Computed values

When an O atom (neighbours Zn at 1.92 Å (which has 3 O), Ga at 2.00 Å (4 O), Zn at 2.10 Å (5 O), In at 2.11 Å (4 O); 2.46 Å from the defect) at an O vacancy holding one H (charge +1; as H on metal; the missing O was bonded to 1 In, 1 Ga and 1 Zn; nearest metals Ga at 1.8 Å, Zn at 2.3 Å, In at 2.6 Å, Ga at 3.2 Å and Zn at 3.3 Å) in non-crystalline In–Ga–Zn oxide with [In]:[Ga]:[Zn] = 1:2:1 is calculated with HSE06 on r2SCAN geometries (remark: such values missed their lab check; a learned potential made the glass), the ¹⁷O C_Q is 2.22 MHz and the EFG tensor asymmetry is 0.74.
We ran r²SCAN on an O atom (bonded to 1 In and 2 Zn; 1.55 Å from the defect) at interstitial H (charge -1; as a hydroxyl; nearest metals Zn at 2.4 Å, Zn at 2.6 Å, Zn at 2.7 Å, Zn at 2.9 Å and Zn at 3.0 Å) in amorphous In-Zn mixed oxide with a molar In-to-Zn ratio of 1:5 (remark: not checked against measurements; a learned potential made the glass; it may ionize in a larger cell; metals trap two of the electrons, and in HSE06 such forms are almost never as stable as charge +1; without the cell's charged background, about 0.2 eV higher per unit of positive charge; with the core hole its sign may differ) and found that its initial-state O 1s core-level binding energy shift relative to the O average in the defect-free film is -0.85 eV and its initial-state oxygen 1s core-electron binding energy minus that of the same atom without the defect is -0.40 eV.
When the reactant complex of the gas-phase abstraction Ru(CH2CHCHCH2)(PhEt) + Br → Ru(cyclo[C(CHCH3)CHCHCHCHCH])(CH2CHCHCH2) + HBr (doublet; PhEt: ethylbenzene) is calculated with PW6B95-D3(BJ)//ωB97X-D3(BJ) (remark: not checked against measurements), the enthalpy at 298 K with respect to the infinitely separated reactants is -121.2 kJ/mol.
When In at the Mo/TaN coincidence phase boundary, (110) plane of Mo against the Ta-terminated (0001) plane of WC-type TaN (one solute atom per 1.05 nm², matched at 15:14 surface cells, rotated by 0.4°, TaN strained by 1.4% and -0.7%) is calculated with r²SCAN (remark: this method missed its lab check; an idealized interface, with no sites tried inside the TaN; the host has moments that may be an artifact), the change in ideal work of separation per segregant atom, Rice-Wang thermodynamic model, segregant on the TaN fracture surface (negative if embrittling) is -1.41 eV and the ΔW_sep (solute on the TaN fracture surface) is -0.21 J/m2.
We ran HSE06 on r2SCAN geometries on a Ga atom (bonded to 5 O; 2.52 Å from the defect) at interstitial H (charge -1; as a hydroxyl; nearest metals Ga at 2.5 Å, In at 2.7 Å, In at 2.8 Å, In at 3.0 Å and In at 3.1 Å) in amorphous In-Ga mixed oxide with a molar In-to-Ga ratio of 2:1 (remark: such values missed their lab check; a learned potential made the glass; it may ionize in a larger cell; metals trap two of the electrons, and in HSE06 such forms are almost never as stable as charge +1; includes a lasting rearrangement of the glass) and found that its quadrupole interaction constant C_Q of the ⁷¹Ga nucleus is 14.4 MHz.
When interstitial Mn in TaN (P-62m) is calculated with PBEsol on r2SCAN geometries (remark: not checked against measurements; may not be converged with the cell's size), the E_sol(Mn) vs. bulk Mn is 6.81 eV.
When an In atom (bonded to 6 O; to 5 O without the defect; 3.31 Å from the defect) at an O vacancy with one H 3.7 Å away (charge -1; as H on metal; the missing O was bonded to 4 Zn; the metals nearest to the vacant site are Zn at 1.3 Å, Zn at 1.7 Å, Zn at 1.7 Å, Zn at 2.8 Å and In at 3.3 Å) in amorphous In-Zn mixed oxide with a molar In-to-Zn ratio of 1:3 is calculated with HSE06 on r2SCAN geometries (remark: such values missed their lab check, which had only other elements; a learned potential made the glass; it may ionize in a larger cell; metals trap two of the electrons, and in HSE06 such forms are almost never as stable as charge +1; includes a lasting rearrangement of the glass), the C_Q (e²qQ/h) of ¹¹⁵In is 146 MHz.
When the reaction Ni(iPr-dad)2* → Ni(CH3CH(CH3)NCHCHNC(CH3)CH3)(iPr-dad)* + H* on Al/Ni-terminated NiAl(110) precovered with 8.5 H per nm² (1.64 nm² cell, iPr-dad: 1,4-diisopropyl-1,4-diazabutadiene) is calculated with harmonic transition-state theory on RPBE//rev-vdW-DF2 (remark: may be too fast, as any rise to the separated fragments isn't counted; the reactant is unbound in this method, so this means little), the decadic logarithm of the forward rate coefficient in s⁻¹ at 200 °C is -3.4, the decadic logarithm of the forward rate coefficient in s⁻¹ at 300 °C is -0.7 and the decadic logarithm of the forward rate coefficient in s⁻¹ at 400 °C is 1.2.